Computed values

Compound; Space group; Case; Theory; Remark; Result
SiHCH3(ads) → SiCH3(ads) + H(ads) on C54-TiSi2(131) (Si/Ti termination, a < b < c); -; -; r2SCAN+rVV10//rev-vdW-DF2; the same calculation in rev-vdW-DF2 missed its lab check; E_TS − E_IS, with the adsorbed reactant as initial state 0.37 eV
S occupying Si sites at the coincidence-lattice interface of tetragonal WSi2(110) against N-terminated TiN(111); -; 0.71 nm² of interface per solute atom, surface cell ratio 4:9, relative rotation 0.2°, residual TiN strain 1.2% / 0.4%; r²SCAN; "not checked against measurements; an idealized interface, with no sites tried inside the TiN"; solute binding energy at the most stable site relative to a substitutional site in bulk WSi2, negative if bound -1.71 eV
beta-Ga2O3; C2/m; S on O's site, charge +3, spin 1/2, on the O site with 3 Ga at a mean 1.91 Å, about C1 symmetry, nucleus: Ga with 5 O at 1.89 to 2.03 Å and 1 S at 2.51 Å, 2.51 Å from the atom with the most spin; DD-PBE0 on HSE06 geometries; "this charge is never the stable one; the isotropic part lacks core polarization"; "A_iso(⁶⁹Ga) -45.2 MHz; dipolar hyperfine coupling T(⁶⁹Ga) (A∥ = A_iso + 2T) 4.45 MHz"
(101) surface of α-cristobalite SiO2 with 4.9 Q³ silanols per nm²; -; "reaction O-SiH(NMe2)2* + MeOH → O-SiH(NMe2)(OMe)* + HNMe2 (co-reactant's ligand exchange; following O-H* + SiH(NMe2)3 → O-SiH(NMe2)2* + HNMe2; the grafted Si is bonded to one O of the surface), in-plane supercell area of 1.63 nm²"; rev-vdW-DF2//r2SCAN+rVV10; r2SCAN+rVV10 missed its lab check on barriers; "activation energy E_a measured from the adsorbed state 0.74 eV; E_TS relative to the separated reactants 0.00 eV; reverse activation barrier E_a,r with respect to the adsorbed products 0.75 eV"
molybdenum on Ru sites in the RuAl(110) / Ta-terminated WC-type TaN(0001) coincidence interface; -; 1.51 nm² of interface per solute atom, surface cell ratio 6:10, relative rotation 24.7°, residual TaN strain 1.6% / -0.5%; GGA-PBEsol; "the same calculation in r2SCAN missed its lab check; an idealized interface, with no sites tried inside the TaN; the conductor would break within itself first"; change in ideal work of separation per segregant atom, Rice-Wang thermodynamic model, segregant on the RuAl fracture surface (negative if embrittling) -0.79 eV
ZrSiO4; I4_1/amd; substitutional F on the O site complexed with a vacant Si site (F_O–Va_Si), charge -3, atom: O with 2 Zr at 1.93 to 1.99 Å, 1.8 Å from the defect; r²SCAN; -; "O Bader charge q (ground state) -1.15 e; Δq_Bader(O) relative to the pristine bulk 0.33 e"
aqueous-phase hydrolysis of the Si-O linkage by water in the Si(OH)F2-OSiH3 cluster representing SiO2; -; 4 additional explicit water molecules, pure water, associative mechanism; LC-ωPBE-D3(BJ)/SMD//B3LYP-D4; this method missed its lab check; "G(reactant complex) − G(separated reactants) at 25 °C 20.5 kJ mol⁻¹; G(TS1) − G(separated reactants) for Si–O formation at 25 °C 35.0 kJ mol⁻¹; ΔG(INT1, adduct) at 25 °C relative to separated reactants 21.5 kJ mol⁻¹; G_rel of the 2nd TS (H transfer, 25 °C, reference: reactants at infinite separation) 27.0 kJ mol⁻¹; ΔG(separated reactants → adduct Int2) at 25 °C 20.5 kJ mol⁻¹; G(TS3, H transfer) − G(isolated reactants) at 25 °C 42.3 kJ mol⁻¹"
GaN; -; substitutional Fe on the Ga site complexed with a vacant N site (Fe_Ga–Va_N), net spin moment: 5 μB for charge +3, 4 μB for charge +2, metastable defect configuration for charge +2; HSE; such energies were too low in their lab check; "vertical emission energy for radiative electron capture at charge state +3 1.85 eV; vertical photoionization energy for hole emission from charge state +3 1.36 eV"
the reaction Si2Cl6* → SiCl2SiCl3* + Cl* on Si-terminated tetragonal MoSi2(112) precovered with 4.8 Br per nm²; -; 1.24 nm² cell; rev-vdW-DF2; "this method missed its lab check on clean surfaces' barriers; the surface itself rearranges; the layer rearranges into a higher form than its reference, and a lower one may exist; the saddle is mainly another motion than the bond's breaking; the clean surface's value is doubtful"; ΔE_a,app (covered − clean), with gas-phase reference states 1.52 eV
a-InGaZnO4 (low density, 4.75 g/cc); -; "In atom (bonded to 5 O; 3.85 Å from the defect) at an O vacancy with one H 4.1 Å away (charge +1; as H on metal; the missing O was bonded to 2 Ga and 1 Zn; the metals nearest to the vacant site are Zn at 2.0 Å, Ga at 2.5 Å, Ga at 3.3 Å, In at 3.6 Å and In at 3.7 Å)"; HSE06 on r2SCAN geometries; "such values missed their lab check, which had only other elements; a learned potential made the glass; includes a lasting rearrangement of the glass"; C_Q(¹¹⁵In) 224 MHz
Mo impurity in a Σ5(001) twist boundary of FCC Rh; -; taking the place of rhodium atoms, 1.38 solute atoms per square nanometre; PBEsol + Landauer transport; "the same calculation in r2SCAN missed its lab check on pure metals' clean boundaries; may not be converged"; "additional specific resistance due to the solute 0.039 fΩ m²; area-specific resistance 0.460 fΩ m²; 1 − T̄ (T̄ = mean electron transmission probability) 52.1 %; area-normalised Landauer conductance, G/A 1.133 ×10¹⁵ S/m²"
free-standing rutile (P42/mnm) TiO2(001) slab with 10 cation layers; -; 2×2 supercell of 84 Å², on each face 4 O sites each replaced by 2 F; PBEsol on r2SCAN+rVV10 geometries; "not checked against measurements; these methods wrongly put other TiO2 phases below rutile"; energy of formation from bulk rutile (P42/mnm), free HF and free H2O at 0 K -44.6 meV per cation
a shorted capacitor of polar (Pca21) Hf0.5Zr0.5O2 (001) between Mo(110) electrodes; -; 8 cation planes thick, ordered alloy, bcc Mo strained to fit the film, abrupt single-domain model, polarization counted from cubic fluorite, with Zn in place of all the outermost cations and 1 O removed for each outermost cation at its top interface, polarized away from the top interface, at the interface that the polarization points toward; r2SCAN+rVV10; "not checked against measurements; the film reconstructed here"; "distance between the film's outermost cation plane and the first electrode plane 2.59 Å; buckling of the interfacial electrode plane 0.30 Å; σ_Bader (electrode half next to the interface) 0.50 e/nm²; Bader atomic charge averaged over the film's outermost O atoms -1.26 e; largest outward offset of the film's O from its terminal cation layer 1.09 Å"
m-HfO2(-111) fluorinated to 18.3 F per nm²; -; "reaction Hf* + 4 F* + 2 CH3COOH(g) → Hf vacancy + HfF2(CH3COO)2(g) + 2 HF(g) at a top Hf atom (originally bonded to 6 F; already out on the surface, 6.3 Å from its lattice site), rebuilt surface structure, A_cell = 1.31 nm²"; rev-vdW-DF2//r2SCAN+rVV10; "r2SCAN+rVV10 missed its lab check on which materials etch; the surface has many rebuilt forms, and lower ones may exist; the surface is metastable, as it has a lower form"; overall reaction energy, normalized per atom removed 2.24 eV
gaseous AlCl3(py); -; name: trichloro(pyridine)aluminium; binary-encounter-Bethe (BEB) theory on G0W0 levels//ωB97X-D3(BJ); not checked against measurements; "total ionisation cross section σ_ion for 100 eV electrons 24.5 Å²; total ionisation cross section σ_ion for 200 eV electrons 19.1 Å²; total ionisation cross section σ_ion for 500 eV electrons 11.0 Å²; total ionisation cross section σ_ion for 1000 eV electrons 6.63 Å²"
Cu; Fm-3m; randomly placed Mg atoms on Cu sites, c = 25.0/100 per lattice site; r2SCAN on PBEsol geometries; "the lattice partly rebuilt itself on relaxing; a cell changed shape, which a film might not allow"; N(E_F) 0.30 states/(eV atom)
W atom at an interstitial site inside a suspended 2H-MoS2 monolayer; -; -; rev-vdW-DF2; -; ground-state charge for electron chemical potential at midgap 0.00 e
hydroxylated α-Al2O3(0001) surface with 15.3 bridging OH groups per nm²; -; band of the bend of OH bonded to two Al (2 modes per cell) at the reacting site before the step O-H* + O-Hf(OH)3* → (O)2Hf(OH)2* + H2O (earlier: HfCl4 binds at O-H and loses Cl as HCl, then H2O replaces the grafted group's Cl with OH, releasing HCl (three times)), in-plane cell area of 1.4 nm²; GGA-PBEsol; such values missed their lab check in r2SCAN+rVV10; mean harmonic wavenumber weighted by IR intensity 993 cm^-1
H interstitial near where Al2O3 meets the (110) face of In0.5Ga0.5As; -; 0.1 Å into the In0.5Ga0.5As from interface 2, the lower (110) face of In0.5Ga0.5As against Al2O3, bonded to 1 As at charge +1, bonded to 1 Ga at charge -1, Fermi level at the VBM of In0.5Ga0.5As, against H2 molecules; r²SCAN; "one site in one model; not checked against measurements"; "formation energy (q = 0) 1.06 eV; formation energy (q = -1) 0.90 eV"
aqueous cleavage of the Hf-O bond of Hf(OH)3-OY(OH)2(H2O) (a cluster model of doped or mixed HfO2) by F⁻; -; 3 additional explicit waters, etchant concentration 1 mol/L, via initial coordination of the entering group to the metal; ωB97M-V/SMD//B3LYP-D4; "this method missed its lab check; includes the metal's uptake of water; the metal may hold too few waters; forms with a further bridge, which can be much lower, were left out"; "electronic energy of the entrance-channel complex relative to the separated-reactant asymptote -174.2 kJ mol⁻¹; relative electronic energy of TS1 (Hf–F bond forming, separated reactants = 0) -148.8 kJ mol⁻¹; electronic energy of the product complex relative to the isolated reactants -159.2 kJ mol⁻¹"
the reaction Al(CH3CH(CH2)CH3)(Cp)* → Al(CH3CH(CH2)CH3)* + (Cp)* on Al/Cu-terminated η2-CuAl(001) (axes b < c < a); -; -; r2SCAN+rVV10//rev-vdW-DF2; this method puts whole depositions too far uphill; ΔE_r (each adsorbed species calculated separately) -0.21 eV
a-InGaZnO (In:Ga:Zn = 1:4:1); -; O atom (bonded to 1 In and 3 Ga at 1.87 to 2.60 Å), defect-free, melt-quenched sample 4; HSE06 on r2SCAN geometries; "such values missed their lab check; a learned potential made the glass"; C_Q(¹⁷O) 3.03 MHz
a-InGaZnO (In:Ga:Zn = 5:1:3); -; "In atom (bonded to 5 O; 3.83 Å from the defect) at an O vacancy holding one H (charge -1; as H on metal; the missing O was bonded to 3 In and 1 Zn; nearest metals In at 1.6 Å, In at 2.0 Å, Zn at 2.1 Å, In at 2.7 Å and In at 3.4 Å)"; r²SCAN; "not checked against measurements; a learned potential made the glass; it may ionize in a larger cell; metals trap two of the electrons, and in HSE06 such forms are almost never as stable as charge +1; without the cell's charged background, about 0.2 eV higher per unit of positive charge; with the core hole its sign may differ"; "In 1s BE shift (initial state only) vs. mean In BE of the defect-free film 0.00 eV; In 1s binding energy shift in the initial-state approximation, relative to the same atom without the defect -0.09 eV"
attack of F⁻(aq) that cleaves the Ti–O linkage in Ti(OSiH3)2(OH)–OSiH3 (a molecular model of titanium silicate); -; 3 additional explicit waters, etchant concentration 1 mol/L, via initial coordination of the entering group to the metal; LC-ωPBE-D3(BJ)/SMD//B3LYP-D4; "this method missed its lab check; the change with temperature is unreliable; the metal has fewer neighbors than in many solids, so may react far more easily than its film; the metal may hold too few waters; ωB97M-V's barriers on metals are below measured ones; forms with a further bridge, which can be much lower, were left out"; per-bond log10 TST rate (rate in s⁻¹) for 1 M etchant at T = 80 °C 5.9